Simulation summary

With r2SCAN meta-GGA, we obtain for LaCu2P2 in P-3m1 a ΔH$_f$ of -0.8 eV atom⁻¹.
Calculations on Sr3Sc2O5Te in P4/mmm with r2SCAN meta-GGA yield a ΔH$_f$ of -3.2 eV atom⁻¹.